DFT results

La2Co2AlAs (space group P4mm), under biaxial strain of +1.5% in the (001) plane, other dimensions fixed by PBE => net moment 0.17 μB/atom
Cr2SSe (space group P4mm) by PBE+D3(BJ) => net moment 0.17 μB/atom
Mo3ReS5Se3 (space group P3m1), +1.6% equibiaxial strain in (0001) by PBE => net moment 0.04 μB/atom
Na2FeO4 (sodium ferrate) (space group Cmcm), ↑↓↑↓ spin stacking of (001) planes by PBE => net moment 0.00 μB/atom